{"compound": "Mn3Ni", "space_group": "Pm-3n", "method": "PET-OMat-S (machine-learned potential)", "remark": "without LO-TO splitting", "highest optical phonon frequency at Γ [cm^-1]": 295}
{"compound": "TiAl7", "space_group": "Fm-3m", "method": "HSE06", "remark": "without LO-TO splitting", "highest optical phonon frequency at Γ [cm^-1]": 348}